Computed values

Within binary-encounter-Bethe (BEB) theory on G0W0 levels//ωB97X-D3(BJ), gaseous AlH(AsH3) (name: (arsine)hydridoaluminium) (remark: not checked against measurements) is found to have an electron energy at the peak of the ionization cross section of 48 eV.
Within binary-encounter-Bethe (BEB) theory on G0W0 levels//ωB97X-D3(BJ), gaseous AlMe(NCO) (name: (isocyanato)(methyl)aluminium) (remark: not checked against measurements) is found to have an electron energy at the peak of the ionization cross section of 74 eV.
gaseous GeEtCl2 (name: dichloro(ethyl)germanium) was studied in binary-encounter-Bethe (BEB) theory on G0W0 levels//ωB97X-D3(BJ) (remark: not checked against measurements), where its electron energy at the peak of the ionization cross section equals 67 eV.
Within binary-encounter-Bethe (BEB) theory on G0W0 levels//ωB97X-D3(BJ), gaseous COBr2 (name: carbonyl bromide) (remark: not checked against measurements) is found to have an electron energy at the peak of the ionization cross section of 71 eV.